Calculated properties

the reaction MoF6* → MoF5* + F* on Mo(110) precovered with 5.3 NH per nm², 1.12 nm² cell; harmonic transition-state theory on r2SCAN+rVV10//rev-vdW-DF2 (remark: the same calculation in rev-vdW-DF2 missed its lab check on clean surfaces' barriers; the layer rearranges into a higher form than its reference, and a lower one may exist; any barrier to entering the layer is left out; DFT didn't follow the whole path; the saddle is mainly another motion than the bond's breaking; may be too fast, as any rise to the separated fragments isn't counted); base-10 logarithm of the reaction probability per incident gas molecule at 300 °C, if not blocked by the layer 0.0
glassy Ga₂O₃, O atom (bonded to 3 Ga at 1.81 to 1.90 Å) (the lower in coupling of 2 such), quenched, defect-free, sample ID 1; r2SCAN with semicore states (remark: such values missed their lab check; a learned potential made the glass); ¹⁷O NMR quadrupolar coupling parameter C_Q 5.30 MHz
diamond cubic Si, defect pair of a substitutional B atom and a C interstitial defect, charge 0, C2v symmetry, local vibrational mode: the highest of 4, mainly a stretch of C-B; DFT (r2SCAN); ¹²C→¹³C isotope shift of the harmonic frequency for the defect's C atom -22.4 1/cm; harmonic vibrational frequency shift on substituting ¹⁰B for the defect's ¹¹B 28.8 1/cm
gas-phase ion-pair formation e⁻ + HfCl2(NEtMe) → HfCl(NEtMe)⁺ (rearranged) + Cl⁻ + e⁻; r2SCAN-D4//ωB97X-D3(BJ) (remark: not checked against measurements); thermochemical threshold at 0 K 7.80 eV
quartz (SiO₂) (P3₂21), defect pair of B on the Si site and C on the O site, charge -1, spin 1, about C1 symmetry, nucleus: O with 1 B at 1.47 Å and 1 Si at 1.57 Å, 2.5 Å from the atom with the most spin; PBEsol on HSE06 geometries; Fermi contact hyperfine coupling a_iso of ¹⁷O -9.58 MHz; anisotropic part b of the ¹⁷O hyperfine interaction (A∥ = a_iso + 2b) -2.44 MHz; ¹⁷O quadrupolar coupling constant CQ -5.66 MHz; atomic spin population (Voronoi partitioning) 0.035 electrons
RuO₃ + O⁻ channel of DEA to gaseous RuO₄; PBE0-D3(BJ)//ωB97X-D3(BJ) (remark: not checked against measurements); thermochemical threshold at 0 K 2.41 eV
Al(C₂H₅)₃Br(a) → Al(C₂H₅)₂Br(a) + C₂H₅(a) at the Al-terminated Al₃Ti(110) surface; optB88-vdW//rev-vdW-DF2 (remark: the same calculation in rev-vdW-DF2 missed its lab check; only an estimate, as no saddle converged; a reactant or product has no intact minimum); barrier height from the adsorbed reactant to the transition state 0.30 eV
sinoite (Si₂N₂O), defect pair of an O antisite on the N site and a H interstitial defect, -1 charge state, S = 1/2, symmetry close to C1; DD-PBE0 on HSE06 geometries (remark: this charge is never the stable one); summed spin population Σρ(H) 0.08 electrons; summed spin population Σρ(N) 0.18 electrons; summed spin population Σρ(O) 0.22 electrons; summed spin population Σρ(Si) 0.51 electrons
reaction Ti(C6H6)2* → Ti(cyclo[CCHCHCHCHCH])(C6H6)* + H* on Si-terminated C54-TiSi2(111) precovered with 15.4 Si per nm², slab cell with a surface area of 1.82 nm²; harmonic transition-state theory on RPBE//rev-vdW-DF2 (remark: the surface itself rearranges; the layer rearranges into a lower form than its reference; the barrier may be too high, as the path starts above the reactants' lowest state; the layer is metastable; the barrier may be too low, as DFT didn't follow the whole path); log10 kb (s⁻¹ per site, unit coverages) at 300 °C -4.5
CuCl adsorbed on Cu(111); detailed balance with unit sticking on RPBE//rev-vdW-DF2 (remark: the same calculation in rev-vdW-DF2 missed its lab check on binding energies); log10 of the desorption rate constant in s⁻¹ at 200 °C -1.5; log10 of the desorption rate constant in s⁻¹ at 300 °C 1.4; log10 of the desorption rate constant in s⁻¹ at 400 °C 3.5
Sc₂Au₂Sn (P4/mbm), structure optimized with r2SCAN; r2SCAN+SOC; a-axis ρ₀λ figure of merit in the constant-mean-free-path approximation 46.2 ×10⁻¹⁶ Ω m²; ρ₀λ product along c (constant mean free path approximation) 8.79 ×10⁻¹⁶ Ω m²; resistivity scaling figure of merit ρλ (constant-λ approximation, from orientation-averaged σ) 19.1 ×10⁻¹⁶ Ω m²
gaseous ZrClI, name: chloroiodozirconium; CCSD(T)//ωB97X-D3(BJ) (remark: not checked against measurements; a ground state's spin is unsure; probably a little low, as the bonds to iodine come out too short); vertical detachment energy of the anion 1.65 eV
organosilicate glass (SiCOH) with 25% of its bridges as Si-CH₂-Si (Si₃₂C₁₆O₄₈H₃₂ model), reaction Si-O + H2O → Si-OH + H-O of one molecule with one Si-O bond, for the bond with the lowest-energy transition state found; r2SCAN on r2SCAN+rVV10 geometries (remark: barely checked against measurements; the glass is a bond-switching model; probably about 0.2 eV too low, to judge by coupled cluster on molecules); Ea (from the molecule's lowest state next to the bond) 1.30 eV
the gas-phase reaction In(NH2)2(NMe2) → In(NH2)2 + NMe2; ωB97M(2)//PBE0-D3(BJ) (remark: not checked against measurements); bond-breaking enthalpy at 298 K 245.8 kJ mol⁻¹
amorphous Si₃N₄ with 4.3 × 10¹⁴ F/cm² and 4.3 × 10¹⁴ NH/cm², etch step (*N)3SiF + HF(g) + HF(g) → (*N)2SiF2 + *NH + HF(g) (HF breaking the Si-N back bond, with a second HF as the proton's relay), site: Si, initial bonds: F 1.58 Å, N 1.73 Å, N 1.77 Å, N 1.80 Å, bond broken: 1.80 Å, cell area: 1.16 nm²; r2SCAN+rVV10 (remark: one patch of a glass that a learned potential made; one site of one small amorphous model; the surface is metastable, as it has a lower form); E_HOMO − E_vac of the slab before reaction -6.24 eV; LUMO level of the slab before the etch step (E_vac = 0) -2.20 eV; dipole change Δμ per cell along the outward surface normal (TS minus starting surface) -0.44 e Å; Hirshfeld charge on the reacting N atom at the transition state -0.25 e
uncovered (111) face of CoSi₂ with a terminal silicon–cobalt–silicon trilayer, surface Co atom (bonded to 7 Si, and to Si of the adsorbate; 0.4 Å below the adsorbate-free surface's top heavy atom) beside reacted SiH3(NiPr2) (split into C6H16NSi (on Co and Si) and H (on Co and Si)), coverage = 0.91/nm2; PBEsol ΔSCF on r2SCAN+rVV10 geometries (remark: its lab check passed, but had no case like this; its calibration, in a metal, may not carry over; other products may be lower); Co 2p3/2 core-level binding energy relative to EF (calibrated against one experimental peak) 778.69 eV
4H-SiC, Al on the Si site, 4H structure, h site of the Si sublattice, defect charge -1, 1 × 10^20 defects per cm³, scattering by free carriers omitted; r2SCAN + T-matrix and Boltzmann transport (remark: this method missed its lab check on dopants that give free carriers; the defect's scattering is probably a little low); average defect scattering rate of 2 THz phonons from the force-constant difference alone 0.011 ns⁻¹; average defect scattering rate of 3 THz phonons from the force-constant difference alone 0.054 ns⁻¹; average defect scattering rate of 4 THz phonons from the force-constant difference alone 0.18 ns⁻¹; average defect scattering rate of 6 THz phonons from the force-constant difference alone 1.6 ns⁻¹; average defect scattering rate of 8 THz phonons from the force-constant difference alone 14 ns⁻¹; average defect scattering rate of 12 THz phonons from the force-constant difference alone 23 ns⁻¹
amorphous multicomponent oxide with In, Ga and Zn cations in a mole ratio of 5:1:6, In atom (neighbours O at 2.05, 2.14, 2.26 and 2.33 Å; nearest metal Zn at 2.76 Å; 2.83 Å from the defect) with the most spin in its sphere at an O vacancy holding one H (charge 0; as H on metal; the missing O was bonded to 3 In and 1 Zn; nearest metals Zn at 1.9 Å, In at 2.5 Å, Zn at 2.6 Å, In at 2.6 Å and In at 2.8 Å); LAK on r2SCAN geometries (remark: not checked against measurements; a learned potential made the glass; the structure isn't a minimum in HSE06; it may ionize in a larger cell; the isotropic part lacks core polarization; this form is never the stable one in HSE06); ¹¹⁵In hyperfine tensor average (Axx + Ayy + Azz)/3 3125 MHz; weakest principal hyperfine coupling to the indium-115 nucleus 3069 MHz; intermediate-magnitude principal value of the ¹¹⁵In hyperfine tensor 3073 MHz; largest-magnitude principal value of the ¹¹⁵In hyperfine tensor 3231 MHz
amorphous multicomponent oxide with In, Ga and Zn cations in a mole ratio of 4:2:3, O atom (bonded to 1 In, 1 Ga and 2 Zn; 3.97 Å from the defect) at interstitial H (charge -1; as a hydroxyl; nearest metals Zn at 2.4 Å, Zn at 2.4 Å, Ga at 2.5 Å, Zn at 2.6 Å and Ga at 2.8 Å); LAK on r2SCAN geometries (remark: such values missed their lab check; a learned potential made the glass; it may ionize in a larger cell; metals trap two of the electrons, and in HSE06 such forms are almost never as stable as charge +1); ¹⁷O NMR quadrupolar coupling parameter C_Q -2.52 MHz
gaseous Cu(acnac), acnac: 4-methylamino-3-penten-2-onato; PBE0-D3(BJ); R(Cu-N), central atom-ligand 1.849 Å; R(Cu-O), central atom-ligand 1.866 Å; q_IAO of the central Cu 0.67 e; q(Cu) of the central atom from Bader analysis 0.63 e
Ca-substituted rutile TiO₂ (16-f.u. supercell, 1 Ca_Ti, 1 oxygen vacancy), lowest arrangement found, stress-free, space group Fmm2, the ideal rutile cell's axes a ≤ b; DFT (LDA) (remark: not checked against measurements; the rutile cell can't hold a distortion that may lower it; undoped rutile TiO2 comes out much too soft; includes local shifts around the defects); mean Ti polar displacement along the a axis 0.036 Å; b component of the average Ti polar displacement 0.036 Å; mean Ti polar displacement along the c axis 0.000 Å
interstitial H near the interface of nitrided SiO2 on 4H-SiC(11-20), 1.5 Å into the 4H-SiC from interface 2, bonded to 1 N at charge +1, bonded to 2 Si at charge -1; hybrid DFT (HSE06) (remark: one site in one model; a metastable level; its depth differs with its charge; this method missed its lab check; includes rebonding); ε_vert(-1 → 0) − E_VBM of 4H-SiC 0.61 eV; structural relaxation energy after vertical charging, q = -1 to q = 0 1.45 eV; total mass-weighted displacement, 0/-1 6.9 amu^½ Å
t-Te, substitutional Ge atom; r2SCAN+rVV10 with HSE06 band edges + a hydrogenic model with r2SCAN's band mass (remark: an unsure finite-size correction; spin-orbit coupling matters here, and is left out; this method missed its lab check); (-/2-) thermodynamic transition level above the valence band edge 0.01 eV; (-/2-) thermodynamic transition level below the conduction band edge 0.60 eV
a 4-atom Ru cluster on bare α-MoO3(010), unreacted with the surface; rev-vdW-DF2 (remark: the same calculation in r2SCAN+rVV10 missed its lab check; an atom lies within the surface); energy of the heaped or upright form less the flat-lying form 1.21 eV
isolated neutral Sc–Ru diatomic system, lowest state found, referenced to the free atoms; scalar-relativistic PBE0 (remark: not checked against measurements); interaction energy at a separation of 0.25 Å 9593.9 eV; interaction energy at a separation of 0.3 Å 6396.1 eV; interaction energy at a separation of 0.35 Å 4307.7 eV; interaction energy at a separation of 0.4 Å 2994.8 eV; interaction energy at a separation of 0.45 Å 2154.2 eV; interaction energy at a separation of 0.5 Å 1586.1 eV
S in place of N at the 180° domain wall on (10-10) in wurtzite AlN, the zigzag inversion boundary IDB*, charge +1, one defect per 93 Å² of wall, wall moving held flat; r2SCAN on r2SCAN+rVV10 geometries (remark: not checked against measurements); DW migration barrier, defect-free, same wall area 3.110 eV
Ruddlesden-Popper form of Ca₃Hf₂O₇, (001) film at +2% biaxial strain, space group Cmc21; DD-PBE0 on r2SCAN+rVV10 geometries (remark: not checked against measurements); calculated band gap 6.68 eV
thermal ALD of Ni2Si on Ni-terminated δ-Ni2Si(100) (axes b < a < c) from Ni(iPr-dad)2, then SiH3CH3, doses: 10 Pa for 2 s then 100 Pa for 10 s, with 5 s purges, iPr-dad: 1,4-diisopropyl-1,4-diazabutadiene; a mean-field microkinetic model on r2SCAN+rVV10//rev-vdW-DF2 (worse than guessing on published processes) (remark: this model missed its lab check; growth from the precursor alone may be false; the model has no sink for the precursor's carbon, so any that stays limits growth; saturation is unsure, as dense layers rebuild the surface; no growth of Ni2Si, with solid C favoured; that may be false, as this functional puts deposition too far uphill); net Ni gain per ALD cycle at a substrate temperature of 100 °C 0.00 atoms/nm²; net Si gain per ALD cycle at a substrate temperature of 100 °C 0.00 atoms/nm²; net Ni gain per ALD cycle at a substrate temperature of 200 °C 0.0052 atoms/nm²; net Si gain per ALD cycle at a substrate temperature of 200 °C 0.010 atoms/nm²
clean Ru(0001), reaction Ru(PhEt)(Et-chd) → Ru(PhEt)* + Et-chd* (Ru(PhEt)(Et-chd) = (1-ethyl-1,4-cyclohexadiene)(ethylbenzene)ruthenium) at a full inhibitor layer of 3-hexyne (bound by hexyne → C6H9* + ½ H2; 3.2 per nm²), in-plane cell area 1.57 nm²; rev-vdW-DF2//r2SCAN+rVV10 (remark: not checked against measurements; a structure isn't fully relaxed; from a constrained structure, not a true saddle; its electronic state is in doubt; the inhibitors move aside, over an unknown barrier); TS energy relative to separated reactants 7.57 eV; activation barrier from the adsorbed state 8.24 eV; change in transition-state energy on inhibition, inhibited minus uninhibited, most favourable site on each surface 9.23 eV
gas-phase reaction Zr(MeCp)(NEtMe)3 → Zr(MeCp)(NEtMe)2 + NEtMe; ωB97M-V//PBE0-D3(BJ) (remark: not checked against measurements); bond-breaking enthalpy at 298 K 346.7 kJ mol⁻¹; ΔG (298 K, 1 bar) 282 kJ mol⁻¹; ΔG (500 K, 1 bar) 239 kJ mol⁻¹; ΔG (700 K, 1 bar) 197 kJ mol⁻¹
an isolated pair of neutral Pd and Sn atoms, lowest electronic state found, head-on collision, by centre-of-mass energy; scalar-relativistic LDA (remark: not checked against measurements); minimum internuclear distance at a collision energy of 1 eV 1.849 Å; minimum internuclear distance at a collision energy of 3 eV 1.787 Å; minimum internuclear distance at a collision energy of 10 eV 1.652 Å; minimum internuclear distance at a collision energy of 30 eV 1.465 Å; minimum internuclear distance at a collision energy of 100 eV 1.212 Å; minimum internuclear distance at a collision energy of 300 eV 0.961 Å
a free-standing (111) film of 4 cation layers cut from non-polar orthorhombic (Pbcn) Hf0.5Zr0.5O2, indexed on a 4.9 × 5.7 × 5.2 Å cell, Hf and Zr in alternate planes, bare; LDA on r2SCAN+rVV10 geometries (remark: not checked against measurements); bulk energy of the parent phase with respect to monoclinic P21/c bulk 194.4 meV per cation